Calculated properties

r²SCAN predicts that Al$_4$RhFe$_3$ (P4/mmm) has an energy above hull (E$_{hull}$) of 40 meV atom⁻¹, a DOS at E$_F$ of 0.26 per eV per atom and a bare linear specific-heat coefficient γ$_b$ of 4.88 mJ/(mol K²).
r²SCAN+rVV10 gives Sn$_2$NpNa$_3$Se$_6$ (C2/m) an energy above hull (E$_{hull}$) of 22 meV atom⁻¹.
r²SCAN gives NbTiZr (I2$_1$2$_1$2$_1$) an energy above hull (E$_{hull}$) of 105 meV atom⁻¹, an E$_{coh}$ of 5.50 eV atom⁻¹, a DOS at E$_F$ of 1.65 per eV per atom, a bare linear specific-heat coefficient γ$_b$ of 11.64 mJ/(mol K²) and a density ρ of 6.50 g/cc.
r²SCAN gives Sn$_4$In$_{15}$Ca (P4/mmm) an energy above hull (E$_{hull}$) of 74 meV atom⁻¹.
r²SCAN gives Al$_3$Rh$_2$V (P4/mmm) an energy above hull (E$_{hull}$) of 53 meV atom⁻¹.
r²SCAN gives GaRh$_6$Cr$_5$ (Immm) an energy above hull (E$_{hull}$) of 21 meV atom⁻¹.
r²SCAN+rVV10 predicts that Sr$_5$As$_2$ (C2/c) has an energy above hull (E$_{hull}$) of 58 meV atom⁻¹, a DOS at E$_F$ of 0.012 per eV per atom and a bare linear specific-heat coefficient γ$_b$ of 0.21 mJ/(mol K²).
r²SCAN+U gives Mo$_2$VNaO$_8$ (C2/m) an energy above hull (E$_{hull}$) of 22 meV atom⁻¹.